crystal; space group; system; functional; remark; surface energy [J/m2]
(COS)(CO2)7; R3; (21-31) surface; r2SCAN+rVV10; -; 0.11
hexagonal Pt₉Sr₅P₇; P6̄, no. 174; (213̄1) surface; r2SCAN+rVV10; -; 1.01
cubic Cu₇S₄; P4̄3m, no. 215; (110) surface; r2SCAN; -; 0.30
orthorhombic NbTi₃LaN₅; Cmc2₁, no. 36; (001) surface; r2SCAN; -; 1.81
tetragonal CdBiO₂Br; P4mm, no. 99; (001) surface; r2SCAN+rVV10; may be polar; 1.08
tetragonal Bi₄Pb₃Pd₃; I4/m, no. 87; (103) surface; r2SCAN+rVV10; -; 0.68
tetragonal NbSiAs; P4/nmm, no. 129; (001) surface; r2SCAN; -; 0.92
NaSr5Mn6O18; Cmc21; (111) surface; r2SCAN; -; 1.15
triclinic Zr₃SbO₈; P1, no. 1; (100) surface; r2SCAN; -; 0.88
cubic Co₃Si; Fm3̄m, no. 225; (111) surface; r2SCAN; -; 2.45
orthorhombic SnSbO₄; Cmmm, no. 65; (110) surface; r2SCAN+rVV10; -; 0.24
orthorhombic Fe₂₃B₆; Cmmm, no. 65; (010) surface; r2SCAN; -; 2.48
cubic Pt₈Zr₃Sc₄; Pm3̄m, no. 221; (111) surface; r2SCAN; -; 1.35
triclinic Ga₂Be₇Cd₃₁S₄₀; P1, no. 1; (011̄) surface; r2SCAN; -; 0.59
WPt3; C2/m; (20-1) surface; r2SCAN; -; 2.51
tetragonal AlCa₂SrO₄F; I4/mcm, no. 140; (101) surface; r2SCAN; -; 1.11
orthorhombic PtSr₂O₃; Ama2, no. 40; (111) surface; r2SCAN+rVV10; may be polar; 0.95
monoclinic Sr₃LaC₂N₄F₅; Cm, no. 8; (010) surface; r2SCAN; -; 0.74
rhombohedral Ga₄ZnPt₄Si₃; R3m, no. 160; (0001) surface; r2SCAN; -; 0.98
monoclinic AcI₃; P2₁/m, no. 11; (101) surface; r2SCAN+rVV10; -; 0.09
orthorhombic MoZn₃N₄; Pmn2₁, no. 31; (010) surface; r2SCAN; -; 0.97
triclinic Tc₂Ti₁₃Hf₂Ca₁₅O₄₈; P1, no. 1; (201̄) surface; r2SCAN; -; 1.19
triclinic CNS₂F₅; P1̄, no. 2; (111̄) surface; r2SCAN+rVV10; -; 0.13
tetragonal Hf₇Ca₃C₅O₃N₂; P4/mmm, no. 123; (001) surface; r2SCAN; -; 0.60
tetragonal ordered Hg₀.₅Zn₀.₅BeTe₂; I4̄, no. 82; (102) surface; r2SCAN; -; 0.30
cubic BeIr₂Fe; Fm3̄m, no. 225; (311) surface; r2SCAN; -; 2.98
orthorhombic Cr₂B; -; (100) surface; r2SCAN; -; 3.30
orthorhombic FeLaO₃; Pnma, no. 62; (120) surface; r2SCAN+U; -; 1.32
orthorhombic VSbO₅; P2₁2₁2₁, no. 19; (211) surface; r2SCAN; may be polar; 1.00
orthorhombic TaHfLaSrO₇; Imma, no. 74; (011) surface; r2SCAN; -; 1.36
tetragonal ZrHf₂Si₂; P4/mbm, no. 127; (211) surface; r2SCAN; -; 2.04
orthorhombic LaCaSiO₃N; Pnma, no. 62; (010) surface; r2SCAN; -; 1.22